First-principles data

SrAuO2 [C2/m], -1% uniaxial strain along [010]; DFT-HSE06; calculated smallest valence-to-conduction band gap at the same k-point 3.043 eV; E_strain 0.838 meV per atom; longitudinal stress in uniaxial tension (+) or compression (−) -1.535 GPa
B5PAs3Sb [R3m]; MACE-MPA-0 (machine-learned potential); formation enthalpy 0.1 eV atom⁻¹